Simulation summary

compound & symmetry & case & functional & remark & result \\
\hline
magnesium-doped wurtzite ZnO (66.7% of cation sites) & - & (0001) film, ε$_{xx}$ = ε$_{yy}$ = +1%, single SQS cell (Mg$_{32}$Zn$_{16}$O$_{48}$), single ferroelectric domain & r²SCAN & not checked against measurements & C$_{11}$ 200 GPa; C$_{12}$ 107 GPa; C$_{13}$ 101 GPa; C$_{33}$ 139 GPa; C$_{44}$ 56 GPa \\
amorphous-phase InGaZnO$_4$ & - & In atom (bonded to 5 O; to 6 O without the defect; 3.43 Å from the defect) (the higher in shift of 2 such) at interstitial H (charge -1; as a hydroxyl; nearest metals Zn at 2.4 Å, Zn at 2.4 Å, Zn at 2.4 Å, Zn at 2.9 Å and Zn at 3.0 Å) & r²SCAN & not checked against measurements; a learned potential made the glass; metals trap two of the electrons, and in HSE06 such forms are almost never as stable as charge +1; includes a lasting rearrangement of the glass; without the cell's charged background, about 0.2 eV higher per unit of positive charge; with the core hole its sign may differ & ΔE$_B$(In 1s, initial state) with respect to the pristine-film In average 0.13 eV; initial-state chemical shift of the In 1s XPS binding energy from the same atom's defect-free value 0.22 eV \\
the reaction AlCpI* → Al(Cp)* + I* on Al/Sc-terminated Al3Sc(111) & - & - & harmonic transition-state theory on RPBE//rev-vdW-DF2 & - & log10 k$_{fwd}$ (s⁻¹) at 200 °C 11.0; log10 k$_{fwd}$ (s⁻¹) at 300 °C 11.2; log10 k$_{fwd}$ (s⁻¹) at 400 °C 11.3; log10(k$_{rev}$/s⁻¹) at 300 °C, per site at unit coverages 7.4 \\
aluminum nitride (AlN) & No. 186 & V_Al at the c-type threading screw dislocation, b = [0001], u = [0001], lowest-energy core of those found, linear defect density 1/(10.0 Å) & HSE06 on r2SCAN geometries & the same calculation in r2SCAN missed its lab check in Si; the core shifts or is rebuilt, so it depends on the defects' spacing & E$_b$ to the dislocation (E$_b$ > 0 attractive), E$_F$ − E$_{VBM}$ = 1.8 eV 9.05 eV; E$_b$ to the dislocation (E$_b$ > 0 attractive), E$_F$ − E$_{VBM}$ = 3.94 eV 4.34 eV \\